First-principles data

Task: estimate the r²SCAN+rVV10+SOC result for CaPd$_{2}$GaGe(100) surface [P4/nmm] (thickness t = 8.3 Å).
Answer: computed E$_{g}$ 0.0 eV